First-principles data

- B₂NP (space group R3m, rhombohedral), -2% equibiaxial strain in (0001): DFT-LDA strain energy Es 11.60 meV per atom, average in-plane stress (σxx + σyy)/2 (tensile > 0) -11.13 GPa
- B₅P₃As₂ (space group R3m, rhombohedral), +1% equibiaxial strain in (0001): SCAN directionally averaged hole effective mass (harmonic mean) 0.274 m₀, strain energy Es 3.093 meV per atom, average in-plane stress (σxx + σyy)/2 (tensile > 0) 4.079 GPa